DFT results

Compound  Space group  System  Method  Remark  Result
OH-terminated amorphous SiO2 (4.1 OH nm⁻²)  -  band of the Si-O stretch of OH bonded to Si (mixed with the motion of the slab's own bonds; the lower in wavenumber of 2 such; 4 modes per cell) at the reacting site before the step O-H* + SiMe3(OEt) → O-SiMe2(OEt)* + CH4, simulation cell of 1.5 nm²  r2SCAN+rVV10  such values missed their lab check in r2SCAN+rVV10; one small patch, and a learned potential made the glass  intensity-weighted harmonic frequency ΣI_iω_i/ΣI_i 964 cm^-1; harmonic vibrational frequency upon H-to-D isotopic substitution 918 cm^-1
GaF3(01-12) with one added GaF3 unit  -  reaction Ga(NMe2)* + 2 F* → GaF2(NMe2)(g) at the added Ga atom (originally bonded to 6 F), 2.01 nm² cell  rev-vdW-DF2//r2SCAN+rVV10  not checked against measurements; a state may be metastable  energy change on desorption of the etch product 2.79 eV
reaction Ru(C6H6)(tmm)* → Ru(cyclo[CCHCHCHCHCH])(tmm)* + H* on Ru(0001) precovered with 3.1 tmm per nm²  -  1.59 nm² cell, tmm: trimethylenemethane  RPBE//rev-vdW-DF2  the barrier may be too high, as the path starts above the reactants' lowest state  energy of the activated complex relative to the reactant in the gas phase 3.86 eV
hexagonal vanadium nitride (VN)  No. 187  F(i), at 1 bar F2, assuming no compound formation  r2SCAN+rVV10 on rescaled r2SCAN geometries  not checked against measurements  log10 of the equilibrium concentration of dissolved F in atoms per host atom at 100 °C -31.4; log10 of the equilibrium concentration of dissolved F in atoms per host atom at 400 °C -19.8; log10 of the equilibrium concentration of dissolved F in atoms per host atom at 800 °C -14.4
Rh  Fm-3m  randomly placed W atoms on Rh sites, 2.9 per 100 lattice sites, atoms at rest, averaged over directions  PBEsol + Kubo-Greenwood  -  residual electrical resistivity 6.8 μΩ-cm; residual resistivity per unit defect concentration 2.4 μΩ cm per % of sites
amorphous phase of In-Ga-Zn-O with 1:4:1 cation stoichiometry  -  O atom (of those within 4 Å) whose 1s level changes most at interstitial H (charge -1)  LAK ΔSCF on r2SCAN geometries  not checked against measurements; a learned potential made the glass; some sites include a lasting rearrangement of the glass; most sites probably have a lower form  1-standard-deviation spread of the O 1s XPS chemical shift over 32 sites 0.40 eV
m-O2Zr  -  (Nb(Zr) + C(O)) complex, minimum-energy configuration at every charge state  r2SCAN  the supercell may bias an open shell's anisotropy; not checked against measurements  strain derivative of the defect formation energy, dE_f/dε, for biaxial tension in the (001) plane, q = -2, E_F at the VBM -98 meV/%; rate of change of formation energy with axial tensile strain, stress applied along [100] only, charge -2, electron chemical potential at the valence band maximum -113 meV/%
amorphous phase of In-Ga-Zn-O with 3:2:1 cation stoichiometry  -  In atom (bonded to 6 O; 2.60 Å from the defect) at interstitial H (charge +1; as a hydroxyl; nearest metals In at 2.4 Å, In at 2.6 Å, Ga at 3.0 Å, In at 3.1 Å and In at 3.3 Å)  r2SCAN  such values missed their lab check, which had only other elements; a learned potential made the glass  ¹¹⁵In NQCC (C_Q) -170 MHz; quadrupole asymmetry parameter η 0.43